B3LYP-D4/C-PCM predicts that the second transition state in the aqueous cleavage of the In-O bond of In(OH)2(H2O)-OZn(OH)(H2O)2 (a cluster model of an oxide of In, Ga, Zn or Sn, such as IGZO or ITO) by HCl (3 further explicit waters, etchant at 1 mol/L, its parts already together, a path on which the metal first binds the new group; at this point: In-O breaks) has an In(central)–O(leaving) bond length of 2.978 Å and an imaginary frequency magnitude of 95 1/cm. B3LYP-D4/C-PCM predicts that the intermediate in the aqueous cleavage of the In-O bond of InCl2(H2O)-OIn(OH)2(H2O) (a cluster model of In2O3) by F⁻ (3 further explicit waters, etchant at 1 mol/L, a path on which the metal first binds the new group; at this point: with the bond whole and a new group other than water on the metal) has an In(central)–O(leaving) bond length of 2.182 Å, a new In–F bond length of 2.121 Å and an angle of the new bond relative to the bond to the leaving group of 86 degrees.